First-principles data

Task: estimate the one-shot HSE06 on r²SCAN+rVV10 orbitals and geometries result for free-standing TiO2(001) (α-PbO2-type parent phase, Pbcn, No. 60, thickness of 2 cation layers) (bare slab, Miller indices for a 4.5 × 5.5 × 4.9 Å cell) (remark: not checked against measurements; the film left that phase as it relaxed, and what it became depends on the search; these methods wrongly put other TiO2 phases below rutile).
Answer: total energy minus that of the bulk rutile (P42/mnm) phase 748.6 meV per cation